DFT results

- Na3MoBr7 (Cm): r2SCAN+U+rVV10 shifted to the HSE06 gap refractive index at 589 nm in a direction 38° from the a axis 1.63, refractive index at 589 nm at 33° to the c axis 1.85, refractive index at 589 nm for light polarized along b 2.01
- C₁₈H₂₀MnN₄O₈ (P-1, triclinic): r2SCAN+rVV10 shifted to the HSE06 gap n(589 nm) at 50° from the b axis 1.61, n(589 nm) at 41° from the b axis 1.79, refractive index at 589 nm at 38° to the c axis 3.25
- Ca(AsF₃)(AsF₆)₂ (P2₁2₁2₁, orthorhombic): r2SCAN shifted to the HSE06 gap refractive index along the a axis at 589 nm 1.43, refractive index at 589 nm for light polarized along b 1.43, refractive index n_c at 589 nm 1.42
- C₇H₉NO₄S (P-1, triclinic): r2SCAN+rVV10 shifted to the HSE06 gap refractive index at 589 nm at 34° to the c axis 1.59, n(589 nm) at 43° from the b axis 1.84, refractive index at 589 nm at 60° to the c axis 1.93
- NaMnZr₂F₁₁ (C2/m, monoclinic): r2SCAN+U shifted to the HSE06 gap refractive index n_c at 589 nm 1.47, refractive index at 589 nm for light polarized along b 1.49, refractive index along a* (λ = 589 nm) 1.50
- C8H17NSSi (P-1): r2SCAN+rVV10 shifted to the HSE06 gap refractive index at 589 nm at 46° to the c axis 1.63, n(589 nm) at 46° from the b axis 1.73, n(589 nm) at 52° from the b axis 1.80
- CaLa₂PdO₆ (P2₁/c, monoclinic): r2SCAN shifted to the HSE06 gap refractive index at 589 nm at 53° to the c axis 2.27, refractive index at 589 nm in a direction 18° from the a axis 2.29, refractive index at 589 nm for light polarized along b 2.30
- PbGaO(BO₃) (Pnma, orthorhombic): r2SCAN shifted to the HSE06 gap refractive index along the a axis at 589 nm 1.97, refractive index at 589 nm for light polarized along b 2.10, refractive index n_c at 589 nm 2.05
- C₁₄H₁₀N₂O₆V (P-1, triclinic): r2SCAN+rVV10 shifted to the HSE06 gap refractive index at 589 nm in a direction 34° from the a axis 1.56, n(589 nm) at 23° from the b axis 1.90, refractive index at 589 nm at 56° to the c axis 2.08
- Li₃Ca₂TaSe₆ (C2/m, monoclinic): r2SCAN shifted to the HSE06 gap index of refraction at 589 nm almost perpendicular to the ab-plane 3.29, refractive index at 589 nm for light polarized along b 3.67, refractive index at 589 nm in a direction 8° from the a axis 3.68
- CoTi₂O₂(PO₄)₂ (P2₁/c, monoclinic): r2SCAN+U shifted to the HSE06 gap refractive index at 589 nm in a direction 43° from the a axis 1.89, refractive index at 589 nm for light polarized along b 1.92, refractive index at 589 nm at 13° to the c axis 2.12
- ThB4O8 (C2/c): r2SCAN shifted to the HSE06 gap refractive index at 589 nm in a direction 4° from the a axis 1.82, refractive index at 589 nm for light polarized along b 1.83, index of refraction at 589 nm almost perpendicular to the ab-plane 1.84
- LaTiSi₂O₇ (C2, monoclinic): r2SCAN+U shifted to the HSE06 gap refractive index along c* at a wavelength of 589 nm 1.79, refractive index at 589 nm for light polarized along b 1.83, refractive index along the a axis at 589 nm 1.86
- Tl₂ThTe₃ (C2/m, monoclinic): r2SCAN+rVV10 shifted to the HSE06 gap index of refraction at 589 nm almost perpendicular to the ab-plane 3.58, refractive index at 589 nm for light polarized along b 3.60, refractive index at 589 nm in a direction 3° from the a axis 3.69
- delta-CsPbI3 (Pnma): r2SCAN shifted to the HSE06 gap + spin-orbit coupling refractive index along the a axis at 589 nm 2.43, refractive index at 589 nm for light polarized along b 2.55, refractive index n_c at 589 nm 2.45 [measured: CsPbI3 (phase not stated): refractive index = 2.46 (at 435 nm)]
- V₂O₃F (Amm2, orthorhombic): r2SCAN+U shifted to the HSE06 gap refractive index along the a axis at 589 nm 2.94, refractive index at 589 nm for light polarized along b 3.23, refractive index n_c at 589 nm 2.89
- FrCm(SO4)2 (P-3): r2SCAN shifted to the HSE06 gap refractive index at 589 nm (E ⊥ c) 1.55, refractive index n_c at 589 nm 1.57
- chromium(III) vanadate (P2/c, monoclinic): r2SCAN+U shifted to the HSE06 gap refractive index at 589 nm for light polarized along b 2.97, refractive index at 589 nm at 40° to the c axis 3.14, refractive index at 589 nm in a direction 40° from the a axis 3.40
- CsBiBrF₃ (C2/m, monoclinic): r2SCAN shifted to the HSE06 gap n(589 nm) at 3° from the b axis 1.77, refractive index at 589 nm in a direction 19° from the a axis 1.77, refractive index at 589 nm at 28° to the c axis 1.86
- TiNbO₄ (C2/m, monoclinic): r2SCAN+U shifted to the HSE06 gap refractive index at 589 nm at 35° to the c axis 2.24, n(589 nm) at 9° from the b axis 2.41, refractive index at 589 nm in a direction 51° from the a axis 2.98
- NaTlCu₂F₈ (I422, tetragonal): r2SCAN shifted to the HSE06 gap refractive index at 589 nm (E ⊥ c) 1.61, refractive index n_c at 589 nm 1.65
- NiAsO₃ (P1, triclinic): r2SCAN+U shifted to the HSE06 gap refractive index at 589 nm at 38° to the c axis 1.97, refractive index at 589 nm in a direction 43° from the a axis 2.00, n(589 nm) at 29° from the b axis 2.02
- C22H19CuN3O5S (P1): r2SCAN+rVV10 shifted to the HSE06 gap n(589 nm) at 39° from the b axis 1.61, refractive index at 589 nm in a direction 39° from the a axis 1.92, refractive index at 589 nm at 44° to the c axis 2.00
- Ag₃IF₂ (C2/m, monoclinic): r2SCAN shifted to the HSE06 gap index of refraction at 589 nm almost perpendicular to the ab-plane 2.22, refractive index at 589 nm for light polarized along b 2.24, refractive index at 589 nm in a direction 4° from the a axis 2.31